| Crystal | Symmetry | Method | Result |
|---|---|---|---|
| rhombohedral magnesium boron nitride (Mg3BN3) | R-3c, #167 | r2SCAN | magnetic moment per atom 0.00 Bohr magnetons per atom |
| tetragonal HoRhSi | I4_1md, #109 | r2SCAN | density 8.44 g/cc; energy above the convex hull of competing phases 90 meV/atom; D(E_F) 0.46 per eV per atom |